{"compound": "Ba4Ta2Nb4O13", "space_group": "I4/mmm", "method": "a learned potential, on a structure that the potential relaxed and DFT didn't", "MLIP-relaxed volume (no DFT relaxation) [A^3/atom]": 14.03, "formation energy from a machine-learning potential on its own relaxed structure without DFT relaxation [eV/atom]": -2.956, "MLIP energy above competing phases (MLIP-relaxed structure, no DFT relaxation) [meV/atom]": 37}
{"compound": "cubic Nb3Pd", "space_group": "Pm-3n, No. 223", "method": "r2SCAN", "E_f [eV/atom]": -0.16}